Calculated properties

Au₂SnSb₂ (gold tin antimonide) (R3̄m), (0001) in-plane biaxial strain of -3% by LDA => electronic density of states near the Fermi level (within about 0.2 eV) 0.463 states/eV per atom, strain energy 6.177 meV per atom, mean in-plane stress σ∥ (positive = tensile) -1.503 GPa
TiMo3 (Fm-3m), +2% biaxial strain in the (111) plane by PBEsol => electronic density of states near the Fermi level (within about 0.2 eV) 0.791 states/eV per atom, average Fermi velocity 5.645 10⁵ m/s, strain energy 10.45 meV per atom, mean in-plane stress σ∥ (positive = tensile) 5.864 GPa